DFT results

According to RPBE on rescaled r2SCAN geometries, a self-supporting film (orientation (111), thickness 1.69 nm) of HfN (space group Fm-3m, no. 225) (13-layer slab, Hf-terminated on both sides) (remark: functionals differ widely on its moments; another spin state competes) has an electronic density of states at the Fermi energy, N(EF) of 0.382 states/(eV atom). According to PBEsol on rescaled r2SCAN geometries, a self-supporting film (orientation (0001), thickness 0.22 nm) of TaSi2 (space group P6_222, no. 180) (thickness of 1 atomic plane) (remark: the relaxation wasn't fully converged) has an electronic density of states at the Fermi energy, N(EF) of 2.15 states/(eV atom). According to r2SCAN on PBEsol geometries, randomly placed Ti atoms on Al sites in Al2Ti (space group Cmmm) (6.2 per 100 lattice sites, or 9% of the Al sites, begun with parallel moments) (remark: this functional tends to overestimate metals' moments; relaxed without spin) has an electronic density of states at the Fermi energy, N(EF) of 0.54 states/(eV atom). According to r2SCAN on PBEsol geometries, randomly placed Cl atoms on Si sites in NiSi (space group Pnma) (3.1 per 100 lattice sites, or 6% of the Si sites) has an electronic density of states at the Fermi energy, N(EF) of 0.30 states/(eV atom). According to DFT-PBEsol, randomly placed F atoms on Mo sites in Mo (space group Im-3m) (12.0 per 100 lattice sites) (remark: the lattice partly rebuilt itself on relaxing) has an electronic density of states at the Fermi energy, N(EF) of 0.65 states/(eV atom). According to LDA on PBEsol geometries, Al randomly substituted for Si in CoSi2 (space group Fm-3m, no. 225) (c = 2.9/100 per lattice site, or 4% relative to Si sites only) has an electronic density of states at the Fermi energy, N(EF) of 0.37 states/(eV atom). At the DFT-PBEsol level, Zr randomly substituted for Si in ZrSi2 (space group Cmcm, no. 63) (c = 11.8/100 per lattice site, or 18% relative to Si sites only) (remark: the lattice partly rebuilt itself on relaxing; a cell changed shape, which a film might not allow) shows an electronic density of states at the Fermi energy, N(EF) of 0.46 states/(eV atom). At the PBEsol on rescaled r2SCAN geometries level, an isolated [001] nanowire with a diameter of 1.23 nm, made of TiSi2 (space group Cmcm, no. 63) (30 atoms per unit cell, composition Ti10Si20) shows an electronic density of states at the Fermi energy, N(EF) of 0.508 states/(eV atom). According to PBEsol on rescaled r2SCAN geometries, a free-standing 0.64 nm diameter [001] nanowire of Cu3Al (space group Pmmn) (with the a axis shorter than b, 12 atoms per repeat, as Al3Cu9) (remark: partly reconstructed from the ideal cut) has an electronic density of states at the Fermi energy, N(EF) of 0.521 states/(eV atom). According to DFT-PBEsol, Ti randomly substituted for Ta in Ta (space group Im-3m, no. 229) (6.0 defects per 100 lattice sites) has an electronic density of states at the Fermi energy, N(EF) of 1.3 states/(eV atom). At the RPBE on rescaled r2SCAN geometries level, an isolated [010] nanowire with a diameter of 0.99 nm, made of PdSi (space group Pnma, no. 62) (18 atoms per unit cell, composition Pd9Si9) shows an electronic density of states at the Fermi energy, N(EF) of 0.376 states/(eV atom). According to PBEsol on rescaled r2SCAN geometries, a self-supporting film (orientation (111), thickness 3.03 nm) of OsAl (space group Pm-3m, no. 221) (35-layer slab, Al-terminated on both sides) has an electronic density of states at the Fermi energy, N(EF) of 0.750 states/(eV atom). According to r2SCAN on PBEsol geometries, a-Ti45W30N25 (generated by melt quenching) (remark: its elements have begun to separate, so it may depend on the cell's size; a learned potential made the glass) has a Fermi-level density of states of 0.61 states/(eV atom). According to PBEsol on rescaled r2SCAN geometries, a self-supporting film (orientation (111), thickness 0.71 nm) of Ag (space group Fm-3m, no. 225) (slab of 3 atomic layers, ordered H adlayer (6.9 atoms/nm²) on the top surface) has a DOS at EF per conductor atom of 0.241 states/(eV atom). According to PBEsol on rescaled r2SCAN geometries, a self-supporting film (orientation (0001), thickness 1.28 nm) of WC (space group P-6m2, no. 187) (9 atomic layers thick, W-terminated top and bottom, top side covered with 6.8 ordered F adatoms per nm²) has a DOS at EF per conductor atom of 0.196 states/(eV atom). At the r2SCAN on PBEsol geometries level, Hf randomly substituted for Al in CuAl2 (space group I4/mcm, no. 140) (c = 11.9/100 per lattice site, or 18% relative to Al sites only) shows an electronic density of states at the Fermi energy, N(EF) of 0.38 states/(eV atom). At the DFT-r2SCAN level, a self-supporting film (orientation (111), thickness 1.09 nm) of Al2Sc (space group Fd-3m, no. 227) (atomic layers: 9, termination: Al on Sc (both surfaces), as-cut outer layer spacing: 1.64 Å) shows an electronic density of states at the Fermi energy, N(EF) of 0.549 states/(eV atom). At the PBEsol on rescaled r2SCAN geometries level, an isolated [100] nanowire with a diameter of 1.15 nm, made of Al3Zr (space group I4/mmm, no. 139) (D0₂₃ structure, 24 atoms per repeat unit, composition Al18Zr6) (remark: functionals differ widely on its moments) shows an electronic density of states at the Fermi energy, N(EF) of 0.815 states/(eV atom). At the DFT-r2SCAN level, a self-supporting film (orientation (001), thickness 0.71 nm) of Ru2Al3 (space group I4/mmm, no. 139) (atomic layers: 5, termination: Al on Ru (both surfaces), as-cut outer layer spacing: 1.26 Å) shows an electronic density of states at the Fermi energy, N(EF) of 0.185 states/(eV atom). At the DFT-r2SCAN level, an isolated [100] nanowire with a diameter of 0.75 nm, made of Os2Al3 (space group I4/mmm, no. 139) (10 atoms per unit cell, composition Al6Os4) (remark: magnetic here, unlike the bulk, perhaps spuriously; functionals differ widely on its moments; another spin state competes; another spin state is nearly tied, and may conduct very differently) shows an electronic density of states at the Fermi energy, N(EF) of 0.637 states/(eV atom). At the DFT-r2SCAN level, an isolated [10-10] nanowire with a diameter of 0.42 nm, made of Ti (space group P6_3/mmc, no. 194) (4 atoms/cell) (remark: magnetic here, unlike the bulk, perhaps spuriously; a lower magnetic state may have been missed) shows an electronic density of states at the Fermi energy, N(EF) of 1.14 states/(eV atom). At the DFT-PBEsol level, randomly placed Ti atoms on Zr sites in ZrN (space group Fm-3m) (2.9 per 100 lattice sites, or 6% of the Zr sites) shows an electronic density of states at the Fermi energy, N(EF) of 0.34 states/(eV atom). According to r2SCAN on PBEsol geometries, a-Mo45Si30O25 (generated by melt quenching) (remark: its elements have begun to separate, so it may depend on the cell's size; a learned potential made the glass) has a Fermi-level density of states of 0.42 states/(eV atom). At the r2SCAN on rescaled PBEsol geometries level, a self-supporting film (orientation (100), thickness 0.52 nm) of Ni (space group Fm-3m, no. 225) (3-atomic-layer-thick film) shows an electronic density of states at the Fermi energy, N(EF) of 1.32 states/(eV atom).